DFT results

[r2SCAN+rVV10 shifted to the HSE06 gap] C12H6N4 in P-1: calculated onset–gap separation (E_onset − E_gap) = 0.01 eV, direct absorption edge (α = 10 μm⁻¹) = 3.56 eV, direct optical absorption coefficient α at λ = 589 nm = 0.00 per μm, ideal solar cell efficiency for a 0.5 μm thick absorber with direct absorption only = 1.1 %
[r2SCAN shifted to the HSE06 gap] CuMgTi(PO4)3 in R3c: calculated onset–gap separation (E_onset − E_gap) = 0.12 eV, direct absorption edge (α = 10 μm⁻¹) = 2.51 eV, direct optical absorption coefficient α at λ = 589 nm = 0.00 per μm, ideal solar cell efficiency for a 0.5 μm thick absorber with direct absorption only = 13.2 %
[r2SCAN+U shifted to the HSE06 gap] Ga2V4O9 in C2/c: calculated onset–gap separation (E_onset − E_gap) = 0.02 eV, direct absorption edge (α = 10 μm⁻¹) = 2.70 eV, direct optical absorption coefficient α at λ = 589 nm = 0.00 per μm, ideal solar cell efficiency for a 0.5 μm thick absorber with direct absorption only = 13.9 %
[r2SCAN+rVV10 shifted to the HSE06 gap] aluminium monotelluride in P63/mmc: calculated onset–gap separation (E_onset − E_gap) = 1.29 eV, direct absorption edge (α = 10 μm⁻¹) = 3.12 eV, direct optical absorption coefficient α at λ = 589 nm = 0.00 per μm, ideal solar cell efficiency for a 0.5 μm thick absorber with direct absorption only = 4.6 %
[r2SCAN shifted to the HSE06 gap + SOC] K3LaY2Te6 in C2/m: calculated onset–gap separation (E_onset − E_gap) = 0.83 eV, direct absorption edge (α = 10 μm⁻¹) = 2.77 eV, direct optical absorption coefficient α at λ = 589 nm = 0.00 per μm, ideal solar cell efficiency for a 0.5 μm thick absorber with direct absorption only = 6.9 %
[r2SCAN shifted to the HSE06 gap] CuPO4 in C2/c: calculated onset–gap separation (E_onset − E_gap) = 0.25 eV, direct absorption edge (α = 10 μm⁻¹) = 2.81 eV, direct optical absorption coefficient α at λ = 589 nm = 0.00 per μm, ideal solar cell efficiency for a 0.5 μm thick absorber with direct absorption only = 13.1 %
[r2SCAN+rVV10 shifted to the HSE06 gap] BaAu2Te2 in I41/amd: calculated onset–gap separation (E_onset − E_gap) = 0.07 eV, direct absorption edge (α = 10 μm⁻¹) = 3.23 eV, direct optical absorption coefficient α at λ = 589 nm = 1.9 per μm, ideal solar cell efficiency for a 0.5 μm thick absorber with direct absorption only = 23.2 %
[r2SCAN+rVV10 shifted to the HSE06 gap] AuAsAt in P-1: calculated onset–gap separation (E_onset − E_gap) = 0.37 eV, direct absorption edge (α = 10 μm⁻¹) = 1.54 eV, direct optical absorption coefficient α at λ = 589 nm = 28 per μm, ideal solar cell efficiency for a 0.5 μm thick absorber with direct absorption only = 19.9 %
[r2SCAN+rVV10 shifted to the HSE06 gap] K2PbZrS4 in P2/m: calculated onset–gap separation (E_onset − E_gap) = 0.98 eV, direct absorption edge (α = 10 μm⁻¹) = 2.56 eV, direct optical absorption coefficient α at λ = 589 nm = 1.0 per μm, ideal solar cell efficiency for a 0.5 μm thick absorber with direct absorption only = 10.2 %
[r2SCAN+rVV10 shifted to the HSE06 gap] AlGeTe3 in P-31m: calculated onset–gap separation (E_onset − E_gap) = 0.22 eV, direct absorption edge (α = 10 μm⁻¹) = 2.14 eV, direct optical absorption coefficient α at λ = 589 nm = 9.1 per μm, ideal solar cell efficiency for a 0.5 μm thick absorber with direct absorption only = 22.1 %
[r2SCAN+U shifted to the HSE06 gap] Ba2SrCr2O6 in I4/mmm: calculated onset–gap separation (E_onset − E_gap) = 0.07 eV, direct absorption edge (α = 10 μm⁻¹) = 3.70 eV, direct optical absorption coefficient α at λ = 589 nm = 4.9 per μm, ideal solar cell efficiency for a 0.5 μm thick absorber with direct absorption only = 20.6 %
[r2SCAN shifted to the HSE06 gap] Mg2VNi3Bi3 in Cc: calculated onset–gap separation (E_onset − E_gap) = 0.14 eV, direct absorption edge (α = 10 μm⁻¹) = 0.49 eV, direct optical absorption coefficient α at λ = 589 nm = 50 per μm, ideal solar cell efficiency for a 0.5 μm thick absorber with direct absorption only = 0.8 %
[r2SCAN+rVV10 shifted to the HSE06 gap] RbInBr2 in P4/mmm: calculated onset–gap separation (E_onset − E_gap) = 0.04 eV, direct absorption edge (α = 10 μm⁻¹) = 3.13 eV, direct optical absorption coefficient α at λ = 589 nm = 0.00 per μm, ideal solar cell efficiency for a 0.5 μm thick absorber with direct absorption only = 14.9 %
[r2SCAN+U shifted to the HSE06 gap] FeNbMoO6 in P42nm: calculated onset–gap separation (E_onset − E_gap) = 0.34 eV, direct absorption edge (α = 10 μm⁻¹) = 2.69 eV, direct optical absorption coefficient α at λ = 589 nm = 1.3 per μm, ideal solar cell efficiency for a 0.5 μm thick absorber with direct absorption only = 22.3 %
[r2SCAN+rVV10 shifted to the HSE06 gap] Cs4IrO4 in I4/m: calculated onset–gap separation (E_onset − E_gap) = 0.60 eV, direct absorption edge (α = 10 μm⁻¹) = 3.03 eV, direct optical absorption coefficient α at λ = 589 nm = 0.00 per μm, ideal solar cell efficiency for a 0.5 μm thick absorber with direct absorption only = 2.5 %
[r2SCAN+rVV10 shifted to the HSE06 gap] Rb2AuBi in Cmcm: calculated onset–gap separation (E_onset − E_gap) = 0.41 eV, direct absorption edge (α = 10 μm⁻¹) = 2.12 eV, direct optical absorption coefficient α at λ = 589 nm = 6.8 per μm, ideal solar cell efficiency for a 0.5 μm thick absorber with direct absorption only = 21.0 %
[r2SCAN shifted to the HSE06 gap] SrCa2SbO6 in P1: calculated onset–gap separation (E_onset − E_gap) = 0.01 eV, direct absorption edge (α = 10 μm⁻¹) = 2.02 eV, ideal solar cell efficiency for a 0.5 μm thick absorber with direct absorption only = 22.7 %
[r2SCAN+rVV10 shifted to the HSE06 gap] Rb4Ta2S11 in Pca21: calculated onset–gap separation (E_onset − E_gap) = 0.13 eV, direct absorption edge (α = 10 μm⁻¹) = 3.24 eV, direct optical absorption coefficient α at λ = 589 nm = 0.00 per μm, ideal solar cell efficiency for a 0.5 μm thick absorber with direct absorption only = 8.2 %
[r2SCAN+rVV10 shifted to the HSE06 gap] HgPoI in C2/m: calculated onset–gap separation (E_onset − E_gap) = 0.28 eV, direct absorption edge (α = 10 μm⁻¹) = 1.74 eV, direct optical absorption coefficient α at λ = 589 nm = 15 per μm, ideal solar cell efficiency for a 0.5 μm thick absorber with direct absorption only = 19.7 %
[r2SCAN shifted to the HSE06 gap + SOC] Ba2CaBi2 in P-3m1: calculated onset–gap separation (E_onset − E_gap) = 0.41 eV, direct absorption edge (α = 10 μm⁻¹) = 1.25 eV, direct optical absorption coefficient α at λ = 589 nm = 34 per μm, ideal solar cell efficiency for a 0.5 μm thick absorber with direct absorption only = 4.6 %
[r2SCAN shifted to the HSE06 gap] Na4Cd3PuO8 in R-3m: calculated onset–gap separation (E_onset − E_gap) = 0.64 eV, direct absorption edge (α = 10 μm⁻¹) = 3.18 eV, direct optical absorption coefficient α at λ = 589 nm = 0.14 per μm, ideal solar cell efficiency for a 0.5 μm thick absorber with direct absorption only = 8.2 %
[r2SCAN shifted to the HSE06 gap] AgIn2S3Cl in R-3m: calculated onset–gap separation (E_onset − E_gap) = 0.24 eV, direct absorption edge (α = 10 μm⁻¹) = 3.32 eV, direct optical absorption coefficient α at λ = 589 nm = 0.022 per μm, ideal solar cell efficiency for a 0.5 μm thick absorber with direct absorption only = 16.1 %
[r2SCAN shifted to the HSE06 gap] K3Pu2TiS6 in C2/m: calculated onset–gap separation (E_onset − E_gap) = 0.37 eV, direct absorption edge (α = 10 μm⁻¹) = 2.27 eV, direct optical absorption coefficient α at λ = 589 nm = 5.6 per μm, ideal solar cell efficiency for a 0.5 μm thick absorber with direct absorption only = 17.6 %
[r2SCAN+rVV10 shifted to the HSE06 gap] K3PrBi2Se6 in C2/m (remark: 4f levels left out): calculated onset–gap separation (E_onset − E_gap) = 0.36 eV, direct absorption edge (α = 10 μm⁻¹) = 3.05 eV, direct optical absorption coefficient α at λ = 589 nm = 0.00 per μm, ideal solar cell efficiency for a 0.5 μm thick absorber with direct absorption only = 4.5 %